Calculated properties

With r2SCAN meta-GGA, we obtain for anatase (TiO2) (remark: the highest polar mode's) a frequency of the q = 0 transverse optical mode of 422 cm⁻¹.
Calculations on NaCl-type TmTe (4f electrons treated as valence) with r2SCAN0 yield a frequency of the q = 0 transverse optical mode of 105 cm⁻¹. Measurements on it find a zone-centre TO phonon of 115 cm⁻¹ (IR reflectivity).
With r2SCAN+D3, we obtain for wurtzite CdS (remark: the highest polar mode's) a frequency of the q = 0 transverse optical mode of 238 cm⁻¹. Measurements on CdS (P63mc) find a zone-centre TO phonon of 235 cm⁻¹ (wurtzite, single crystal, E1).
Calculations on rock-salt MgS with r2SCAN+D4 yield a frequency of the q = 0 transverse optical mode of 244 cm⁻¹. In the lab, MgS (Fm-3m) shows a zone-centre TO phonon of 251 cm⁻¹ (NaCl type).
With DFT-LDA, we obtain for InP a frequency of the q = 0 transverse optical mode of 304 cm⁻¹. As measured, InP (F-43m) has a zone-centre TO phonon of 303.7 cm⁻¹ (bulk reference value).
Calculations on Co3O4 (Fd-3m) with revPBE (remark: the highest polar mode's) yield a frequency of the q = 0 transverse optical mode of 571 cm⁻¹.
With optB86b-vdW, we obtain for zinc-blende GaN (F-43m, cubic) a frequency of the q = 0 transverse optical mode of 529 cm⁻¹. Experiment gives GaN (F-43m) a zone-centre TO phonon of 552 cm⁻¹ (cubic, 298 K, Raman scattering).
With PBE0, we obtain for rock-salt CrN (Fm-3m) a frequency of the q = 0 transverse optical mode of 417 cm⁻¹.
Calculations on KLuW2O8 (C2/c) with PBE+D3 (remark: the highest polar mode's) yield a frequency of the q = 0 transverse optical mode of 899 cm⁻¹.
With r2SCAN+rVV10, we obtain for zero-dimensional perovskite Cs4PbBr6 (R-3c) (remark: the highest polar mode's) a frequency of the q = 0 transverse optical mode of 108 cm⁻¹.
Calculations on rock-salt LaS (Fm-3m) with revPBE yield a frequency of the q = 0 transverse optical mode of 244 cm⁻¹.
With DFT-LDA, we obtain for LiH (Fm-3m) a frequency of the q = 0 transverse optical mode of 648 cm⁻¹. In the lab, it shows a zone-centre TO phonon of 590 cm⁻¹ (6Li isotope, infrared reflectivity).
Calculations on T′-Nd2CuO4 (I4/mmm, tetragonal) with PBEsol+U, on the crystal relaxed again in that, with a U of 7 eV on Cu (remark: the highest polar mode's) yield a frequency of the q = 0 transverse optical mode of 503 cm⁻¹.
Calculations on rock-salt AgBr (Fm-3m) with revPBE+D3 yield a frequency of the q = 0 transverse optical mode of 93.8 cm⁻¹. In experiments on AgBr (Fm-3m), the zone-centre TO phonon is 79 cm⁻¹ (NaCl type).
Calculations on zinc-blende CuCl (F-43m) with optB88-vdW yield a frequency of the q = 0 transverse optical mode of 144 cm⁻¹. Experiment gives CuCl (F-43m) a zone-centre TO phonon of 158 cm⁻¹ (zincblende, 40 K).
Calculations on TbPO4 (I41/amd) with BLYP (remark: the highest polar mode's) yield a frequency of the q = 0 transverse optical mode of 984 cm⁻¹.
Calculations on rock-salt BaSe (Fm-3m, cubic) with PBE0 yield a frequency of the q = 0 transverse optical mode of 105 cm⁻¹. In experiments on it, the zone-centre TO phonon is 100 cm⁻¹.
With vdW-DF-cx, we obtain for rock-salt CaS (Fm-3m) a frequency of the q = 0 transverse optical mode of 234 cm⁻¹. In the lab, CaS (Fm-3m) shows a zone-centre TO phonon of 229 cm⁻¹.
With r2SCAN+D3, we obtain for K2CrO4 (Pnma) (remark: the highest polar mode's) a frequency of the q = 0 transverse optical mode of 982 cm⁻¹.
Calculations on Cs2SO4 (Pnma) with r2SCAN0 (remark: the highest polar mode's) yield a frequency of the q = 0 transverse optical mode of 1187 cm⁻¹.
Calculations on rock-salt PbTe with r2SCAN meta-GGA (remark: too near zero to be told from an imaginary frequency) yield a frequency of the q = 0 transverse optical mode of 18.1 cm⁻¹. Measurements on it find a zone-centre TO phonon of 33.4 cm⁻¹ (low wavevector limit, neutron diffraction).
With PBE0, we obtain for rock-salt KBr (Fm-3m) a frequency of the q = 0 transverse optical mode of 105 cm⁻¹. As measured, it has a zone-centre TO phonon of 116 cm⁻¹ (single crystal).
Calculations on rutile-type MnF2 with revPBE (remark: the highest polar mode's) yield a frequency of the q = 0 transverse optical mode of 296 cm⁻¹.
With vdW-DF3-opt2, we obtain for fluorite-type SrCl2 a frequency of the q = 0 transverse optical mode of 146 cm⁻¹. Measurements on SrCl2 (Fm-3m) find a zone-centre TO phonon of 141 cm⁻¹ (fluorite, F1u mode, infrared).